First-principles data

Within TASK, an O vacancy with added H near the interface of SiO2 on the polar faces of GaN (1.2 Å into the amorphous SiO2 from interface 1, the Ga face, (0001), of GaN against SiO2) (remark: one site in one model; shallow levels aren't counted; the passivant doesn't stay bonded at the defect; includes a wider rearrangement of the stack) is found to have a thermodynamically stable charge state for EF at the GaN valence band maximum of 3 e and a stable charge q at the GaN conduction-band edge Fermi level position of -1 e.
Na on the Ge site (NaGe) in zinc-blende GeSi was studied in DD-RSH-CAM, where its nearest-neighbor Na-Si distance (charge state +1) equals 2.79 angstrom, its Na off-site displacement, q = +1 equals 1.03 angstrom, its nearest-neighbor Na-Si distance (charge state 0) equals 2.79 angstrom and its Na off-site displacement, q = 0 equals 1.07 angstrom.
Within r2SCAN, an ordered alloy with niobium at a site fraction x = 1/16 on the ruthenium sublattice of Ru (ruthenium) (P63/mmc, No. 194) (neutral Ru15Nb supercell, space group P-6m2, uniaxial tension along [0001], all other stress components relaxed) is found to have a σ_true (tension, ε = 1%) of 5.44 GPa, a σ_true (tension, ε = 2.5%) of 13.1 GPa, a σ_true (tension, ε = 5%) of 24.0 GPa, a σ_true (tension, ε = 7.5%) of 33.0 GPa, a σ_true (tension, ε = 8.8%) of 36.4 GPa and a σ_true (tension, ε = 10%) of 38.9 GPa.
Within rev-vdW-DF2, Rh(acac)3* ⟶ Rh(CH3C(O)CHC(CH2)O)(acac)2* + H* over Rh(211) at a precoverage of 5.6 O nm⁻² (1.78 nm² cell, acac: acetylacetonate) (remark: this method missed its lab check on clean surfaces' barriers) is found to have an activation energy (Ea) relative to the adsorbed reactant state of 0.53 eV and a transition-state destabilization relative to the clean surface, both energies referenced to the gas (positive = less stable) of 1.47 eV.
the reaction [Mn(C2H8N2)(H2O)4]²⁺ + C2H8N2 ⇌ [Mn(C2H8N2)2(H2O)2]²⁺ + 2 H2O in aqueous solution (ligand, in any protonation state: ethylenediamine) was studied in PBE0-D3(BJ)/SMD//B3LYP-D4 with no outer waters (remark: the same calculation in ωB97M-V/SMD missed its lab check; the method's mean absolute error on like measurements is 10.0 log units), where its base-10 logarithm of the binding constant K at 25 °C equals 8.2.
K on the Al site (KAl) in Al4Sb3As (P-43m, No. 215) (ordered phase of the alloy) was studied in DD-RSH-CAM, where its nearest-neighbor K-As distance (charge state -2) equals 2.94 angstrom and its K off-site displacement, q = -2 equals 0.90 angstrom.
Within LAK on r2SCAN geometries, an O atom (bonded to 4 In; 2.80 Å from the defect) at interstitial H (charge -1; as H on metal; nearest metals In at 1.8 Å, In at 2.2 Å, In at 2.8 Å, In at 3.0 Å and In at 3.3 Å) in amorphous In-Zn oxide (In:Zn = 5:1) (remark: such values missed their lab check; a learned potential made the glass; the structure isn't a minimum in HSE06; usually not the lowest form at this charge) is found to have a ¹⁷O quadrupole coupling constant (C_Q) of -1.83 MHz.
An In atom (bonded to 5 O at 2.08 to 2.25 Å) in amorphous indium gallium zinc oxide with an atomic ratio of In:Ga:Zn = 1:1:4 (non-defective cell, melt-quench realization 5) was studied in r2SCAN (remark: such values missed their lab check, which had only other elements; a learned potential made the glass), where its ¹¹⁵In C_Q equals 161 MHz and its EFG asymmetry parameter η equals 0.42.